DFT results

CdPd$_{8}$Te$_{6}$ (Cm), dopants close together
functional: r²SCAN
closest separation of the Cd atom pair: 3.087 Å

IrPd$_{2}$Sn$_{4}$ (R-3m), (10-11)-oriented surface, 10.8 Å thick
functional: vdW-DF2
workfunction: 4.56 eV

Cu$_{2}$ZnBr$_{4}$ (I-42m)
functional: GGA-PBEsol
remark: without LO-TO splitting
highest phonon wavenumber at q = 0 (without LO–TO splitting): 209 cm-1

TiTaMo$_{4}$ (Cmmm), (100)-oriented surface, 6.7 Å thick
functional: GGA-PBEsol
density of states within about 0.2 eV of the Fermi energy: 1.157 states/eV per atom

CaMn$_{2}$Sb$_{2}$ (P-3m1), (11-20)-oriented surface, 6.3 Å thick
functional: GGA-PBEsol
remark: not the ground state
net magnetic moment μ: 1.21 μ_B/atom

CuIn4 (C2/m)
functional: GGA-PBEsol
density of states within about 0.4 eV of the Fermi energy: 0.397 states/eV per atom

CaAl3Ge (P1), neutral Al vacancy (site 2 of 3), 25-atom cell, from the pure elements
functional: optB88-vdW
remark: doubtful: it includes the strain energy of another functional's geometry
formation energy E$_{f}$: 0.05 eV

K2N2Cl, (010) film, about 8 Å thick (on the ordered crystal's own axes), with Cs for the outermost K
functional: HSE
computed band gap: 0.00 eV

Hf2Se3 (R-3)
functional: PET-OMat-S (machine-learned potential)
compression modulus: 66 GPa

Na$_{2}$Li$_{2}$IrO$_{4}$ (C2/m)
functional: GGA-PBEsol
largest single-site spin moment (m$_{max}$): 0.517 Bohr magnetons

Ta$_{4}$FeCu (P4/mcc), Cr$_{\mathrm{Fe}}$ center, 1/4 substitution
functional: r²SCAN
density of states within about 0.4 eV of the Fermi energy: 0.859 states/eV per atom
spin polarisation of the electronic states near the Fermi level: 7.24 %
total spin magnetic moment of the cell: 3.865 Bohr magnetons
largest single-site spin moment (m$_{max}$): 1.555 Bohr magnetons

beta-Nb$_{2}$C
functional: vdW-DF3-opt1
density of states within about 0.2 eV of the Fermi energy: 0.482 states/eV per atom